DFT results

formula	symmetry	system	method	result
cubic AgCu4Ti	F-43m	+3% shear strain between [001] and [110]	PBEsol	density of states within about 0.2 eV of the Fermi level 0.688 states/eV per atom; energy relative to the unstrained cell 2.951 meV/atom; shear stress 2.405 GPa
Ba2ZrGeO6	P4/mmm	-	r²SCAN	mean electron mass 0.33 electron masses
rhombohedral CsNa2Sb	R3m	-	r²SCAN	hole mass (harmonic mean over directions) 0.564 m_e
monoclinic AuCaO2	C2/m	-	TASK	hole mass (harmonic mean over directions) 0.606 m_e
tetragonal ordered Ca0.25Sr0.75S	P4/mmm	-	r²SCAN	lowest optical phonon at the zone centre (negative if imaginary) 65.26 cm⁻¹; mean lattice thermal conductivity at 300 K 8.181 W/(m K); lattice thermal conductivity across the c axis at 300 K 9.001 W/(m K); lattice thermal conductivity along the c axis at 300 K 6.540 W/(m K); mean lattice thermal conductivity at 300 K with a single isotope of each element 8.252 W/(m K)
orthorhombic AlPt2Sc3	Immm	-2% biaxial strain in the (001) plane	r²SCAN	lowest optical phonon at the zone centre (negative if imaginary) 62.95 cm⁻¹
tetragonal Ga2In	I4/mmm	-	optB86b-vdW	density of states within about 0.2 eV of the Fermi level 0.377 states/eV per atom; mean Fermi velocity 11.44 10⁵ m/s
tetragonal Hf3Te2	I4/mmm	+0.75% biaxial strain in the (001) plane	r2SCAN-L	density of states within about 0.2 eV of the Fermi level 0.488 states/eV per atom